Bi₂BrF₇ in No. 8 was studied in r2SCAN+rVV10, where its volumetric mass density equals 6.86 g/cm3, its decomposition energy ΔEd (compound minus competing phases) equals 104 meV per atom and its cohesive energy (E_coh) equals 3.44 eV per atom.
Sn₂AsSe in No. 166 was studied in r2SCAN meta-GGA, where its volumetric mass density equals 6.44 g/cm3, its decomposition energy ΔEd (compound minus competing phases) equals 72 meV per atom, its cohesive energy (E_coh) equals 3.17 eV per atom and its Fermi-level density of states equals 0.53 per eV per atom.
Within r2SCAN+rVV10, KLaMgCl₆ in No. 143 is found to have a volumetric mass density of 3.27 g/cm3 and a cohesive energy (E_coh) of 4.12 eV per atom.
When FeTe2 (Pnnm) is measured, the density is 8.094 g/cm³ (300 K) and the cohesive energy is 3.02 eV per atom (atomization enthalpy at 298 K, from formation enthalpy). Within r2SCAN meta-GGA, FeTe2 in Pa-3 is found to have a volumetric mass density of 6.97 g/cm3, a decomposition energy ΔEd (compound minus competing phases) of 47 meV per atom, a cohesive energy (E_coh) of 3.11 eV per atom and a Fermi-level density of states of 0.46 per eV per atom.
RbBO2 in Fd-3m was studied in DFT (PBEsol), where its volumetric mass density equals 5.03 g/cm3.
Al(N₃)Cl₂ in No. 2 was studied in r2SCAN+rVV10, where its volumetric mass density equals 2.38 g/cm3 and its cohesive energy (E_coh) equals 4.20 eV per atom.
pyrochlore silver antimonate was studied in r2SCAN meta-GGA, where its volumetric mass density equals 6.78 g/cm3, its decomposition energy ΔEd (compound minus competing phases) equals -54 meV per atom and its cohesive energy (E_coh) equals 3.94 eV per atom.
Na₂Pb₅Sn in No. 123 was studied in r2SCAN+rVV10, where its volumetric mass density equals 8.84 g/cm3, its decomposition energy ΔEd (compound minus competing phases) equals 12 meV per atom, its cohesive energy (E_coh) equals 2.79 eV per atom and its Fermi-level density of states equals 0.60 per eV per atom.
Within r2SCAN+rVV10, ReAlSi in I4mm is found to have a volumetric mass density of 9.98 g/cm3 and a cohesive energy (E_coh) of 5.97 eV per atom.
Within r2SCAN meta-GGA, K2ZnSnSe4 in I-4 is found to have a volumetric mass density of 3.91 g/cm3 and a cohesive energy (E_coh) of 3.06 eV per atom.
Within r2SCAN+rVV10, PbZnTe2 in P3m1 is found to have a volumetric mass density of 6.84 g/cm3 and a cohesive energy (E_coh) of 2.89 eV per atom.
Within r2SCAN meta-GGA, La₂ZnSiO₆ in No. 148 is found to have a volumetric mass density of 6.90 g/cm3 and a cohesive energy (E_coh) of 6.23 eV per atom.